Computed values

| Compound | Space group | Case | experiment | Theory | Remark | Result |
|---|---|---|---|---|---|---|
| rocksalt tin monotelluride | Fm-3m, cubic | - | shear modulus = 19.7 GPa (ultrasonic pulse echo), Young's modulus = 51.2 GPa (ultrasonic pulse echo), C11 = 112.5 GPa (298 K), C12 = 7.5 GPa (298 K), C44 = 11.33 GPa (rock salt, 300 K), Poisson's ratio = 0.3 (ultrasonic pulse echo) | GGA-PBE | - | G_Hill 27.55 GPa; Hill-averaged Young's modulus 67.57 GPa; single-crystal elastic constant C11 116.0 GPa; single-crystal elastic constant C12 3.73 GPa; single-crystal elastic constant C44 16.35 GPa; ν (Hill average) 0.226 |
| gray arsenic | R-3m, rhombohedral | neutral vacancy, 32-atom host supercell, chemical potentials taken from the elemental phases | - | DFT-LDA | doubtful: it includes the strain energy of another functional's geometry | ΔEf 1.73 eV |
| lead zirconium titanium oxide (Pb3ZrTi2O9) | Pm, monoclinic | neutral lead vacancy (6-fold site), 30-atom host supercell, chemical potentials taken from the elemental phases | - | vdW-DF-cx | - | ΔEf 4.71 eV |
| sodium indium telluride (NaInTe2) | I4/mcm, tetragonal | (101) surface plane, 5.4-Å-thick slab | - | GGA-PBE | doubtful: it includes the strain energy of another functional's geometry | surface energy per unit area 0.13 J/m² |
| indium gallium nitride (In2GaN3) | P3m1, trigonal | cadmium substituting for indium (site 1 of 4), 25% Cd substitution | - | HSE | - | calculated E_LUMO − E_HOMO 0.000 eV |
| Ti2Pt2GeSi | R3m | (11-20) surface, 10.4 Å film | - | r²SCAN | - | mean nearest-neighbor separation 2.490 Å; separation of the film's two opposite outermost atomic planes 8.537 Å; shortest interatomic distance d_min 2.396 Å |
| SnSi4C5 | Cm, monoclinic | nitrogen substituting for carbon (site 5 of 5), 1 of 15 replaced | - | GGA-PBE | - | substitutional energy -0.21 eV |
| indium gallium selenide (In3GaSe4) | P3m1, trigonal | neutral gallium vacancy, cell size N_atoms = 32 | - | PBE+D3(BJ) | - | mean radial displacement of the defect's first coordination shell (positive outward) -0.538 Å; largest displacement magnitude among host-lattice atoms 1.181 Å |
| copper manganese arsenide (CuMnAs) | P4/nmm, tetragonal | (100) surface plane, 8.9-Å-thick slab | - | GGA-PBE | not the ground state | electronic DOS in a window of about ±0.2 eV centered on the Fermi energy 0.622 states/eV per atom; spin polarisation of the electronic states near the Fermi level -10.26 %; maximum local spin moment 3.232 μB |
| Sn2Se3S | - | sheet | - | r²SCAN | - | E_vac − E_VBM 6.47 eV |
| FeSb (iron monoantimonide) | P63/mmc, hexagonal | (10-10) surface plane, 10.3-Å-thick slab | - | GGA-PBEsol | - | mean nearest-neighbor separation 2.512 Å; separation of the film's two opposite outermost atomic planes 8.981 Å; shortest interatomic distance d_min 2.437 Å |
| In3GaSb4 | P-43m | - | - | GGA-PBE | - | ΔH_mix relative to InSb (F-43m) and GaSb (F-43m) 9.975 meV per atom |